H atom elimination from GeH(NH2)3 upon gas-phase electron capture to leave the Ge(NH2)3⁻ anion | CCSD(T)//ωB97X-D3(BJ) (remark: not checked against measurements) | thermochemical onset at 0 K 1.95 eV
gas-phase ion-pair formation e⁻ + Ti(SiMe3)Cl3 → TiCl3⁻ + SiMe3⁺ + e⁻ | ωB97M-V//ωB97X-D3(BJ) (remark: not checked against measurements) | thermochemical onset at 0 K 5.76 eV
process NiOCl(g) + e⁻ → NiCl(g) + O⁺(g) + 2e⁻ | PBE0-D3(BJ)//ωB97X-D3(BJ) (remark: not checked against measurements) | thermochemical onset at 0 K 17.34 eV
the gas-phase dissociative ionization e⁻ + Si(NEtMe)(OMe)3 → Si(OMe)3 + NEtMe⁺ (rearranged) + 2 e⁻ | PBE0-D3(BJ)//ωB97X-D3(BJ) (remark: not checked against measurements) | thermochemical onset at 0 K 9.41 eV
dipolar dissociation (DD) channel e⁻ + SnF(OH) → [OH]⁻ + [SnF]⁺ + e⁻ (gas phase) | ωB97M-V//ωB97X-D3(BJ) (remark: not checked against measurements) | thermochemical onset at 0 K 9.63 eV
reaction SFBr(g) + e⁻ → SF⁺(g) + Br⁻(g) + e⁻ | PBE0-D3(BJ)//ωB97X-D3(BJ) (remark: not checked against measurements) | thermochemical onset at 0 K 9.19 eV
process SbH2F(g) + e⁻ → SbH2(g) + F⁺(g) + 2e⁻ | ωB97M-V//ωB97X-D3(BJ) (remark: not checked against measurements) | thermochemical onset at 0 K 21.72 eV
the gas-phase dissociative ionization e⁻ + Si(OMe)4 → Si(OMe)3 + OCH3⁺ (rearranged) + 2 e⁻ | ωB97M-V//ωB97X-D3(BJ) (remark: not checked against measurements) | thermochemical onset at 0 K 12.53 eV
dipolar dissociation (DD) channel e⁻ + V(NH2)3 → [NH2]⁻ + [V(NH2)2]⁺ + e⁻ (gas phase) | PBE0-D3(BJ)//ωB97X-D3(BJ) (remark: not checked against measurements) | thermochemical onset at 0 K 9.71 eV
inelastic electron–C2H6 collision yielding the cation CH3⁺ and the anion CH3⁻ in the gas phase, parent molecule: ethane | ωB97M-V//ωB97X-D3(BJ) (remark: not checked against measurements) | thermochemical onset at 0 K 13.52 eV
dissociative electron attachment to gas-phase OsH yielding H⁻ and Os | B2GP-PLYP-D3(BJ)//ωB97X-D3(BJ) (remark: not checked against measurements) | thermochemical onset at 0 K 2.00 eV
gas-phase dissociative ionization e⁻ + Sn(tBu)(NMe2)2 → Sn(NMe2)2⁺ + tBu + 2 e⁻ | ωB97M-V//ωB97X-D3(BJ) (remark: not checked against measurements) | thermochemical onset at 0 K 7.70 eV
gas-phase dissociative ionization e⁻ + GeMe2(CF3) → GeMe(CF3) + CH3⁺ + 2 e⁻ | ωB97M-V//ωB97X-D3(BJ) (remark: not checked against measurements) | thermochemical onset at 0 K 11.74 eV
gas-phase dissociative electron attachment e⁻ + SiEt(NMe2)3 → Si(NMe2)3 + C2H5⁻ | r2SCAN-D4//ωB97X-D3(BJ) (remark: not checked against measurements) | thermochemical onset at 0 K 3.78 eV
process HfOF2(g) + e⁻ → HfOF(g) + F⁺(g) + 2e⁻ | B2GP-PLYP-D3(BJ)//ωB97X-D3(BJ) (remark: not checked against measurements) | thermochemical onset at 0 K 23.65 eV
the gas-phase dissociative ionization e⁻ + HfOCl → HfCl⁺ + O + 2 e⁻ | CCSD(T)//ωB97X-D3(BJ) (remark: not checked against measurements) | thermochemical onset at 0 K 14.52 eV